First-principles data

MnPtPd2Ni4 (Pmmm) | MACE-MPA-0 (machine-learned potential) (remark: without LO-TO splitting) | highest phonon wavenumber at q = 0 (without LO–TO splitting): 233 cm⁻¹
tetragonal Mg3PdCu8 (P-4m2, tetragonal) | EAM (force field) | V/N: 15 A^3/atom
MoS2, ultrathin sheet, -0.8% equibiaxial in-plane strain | GFN1-xTB (tight binding) | strain energy Es: 1.358 meV atom⁻¹ | average in-plane stress (tensile positive): -0.891 N/m
tetragonal PbSiO4 (I-4, tetragonal) | PBEsol (remark: doubtful) | hole effective mass mh* harmonically averaged over directions: 4.557 m_e
tetragonal ordered AlAs0.5P0.5 (P-4m2, tetragonal) | PBE | static εr: 11
monoclinic GeSi2 (C2/c, monoclinic) | LDA | V/N: 20 A^3/atom
α′-CoFe | PBEsol (remark: doubtful: the cells may differ in a second way, such as a distortion that only some of them made, so their differences needn't come from the stated change) | near-Fermi-level density of states (DOS, window half-width ≈ 0.4 eV): 0.716 states/eV per atom | spin polarization near the Fermi level: -56.66 % | max. atomic spin moment ms: 2.758 μB [experiment: ordered moment 3 μB (B2, for Fe, ordered alloy, approximate value, polarised neutron diffraction)]
InAsAl2P4 (P3m1) | PET-MAD-S 1.6 (machine-learned potential) (remark: without LO-TO splitting) | highest phonon wavenumber at q = 0 (without LO–TO splitting): 429 cm⁻¹
trigonal Sn4SSe5Te2 (P3m1, trigonal), +3% biaxial (0001) strain at constant perpendicular cell length | PBE+D3(BJ) | near-Fermi-level density of states (DOS, window half-width ≈ 0.4 eV): 0.274 states/eV per atom | mean biaxial stress (tension positive): 2.857 GPa
orthorhombic ordered NbAs0.5P0.5 (Imm2, orthorhombic), +1.6% biaxial (001) strain at constant perpendicular cell length | WC (remark: doubtful) | near-Fermi-level density of states (DOS, window half-width ≈ 0.2 eV): 0.177 states/eV per atom | average Fermi velocity: 3.111 10⁵ m/s
alpha-KBH4 (F-43m, cubic), uniaxially strained by +1% along [110] | GW (G0W0@PBE) | computed electronic band gap: 9.5 eV
Pb2CuCdO4 (P4/mmm) | MACE-MPA-0 (machine-learned potential) | V/N: 17 A^3/atom
LuScO3 (P3m1) | WC | me*: 1.00 m_e
Ca3NP (Pm-3m) | GW (G0W0@PBE) | computed electronic band gap: 1.4 eV
cubic YAl3N4 (Pm-3m, cubic) | WC | V/N: 10 A^3/atom
CaBaZr2O6 (P4/mmm), on the lattice of CaPbZr2O6 | HSE06@PBE | computed minimum direct band gap: 5.474 eV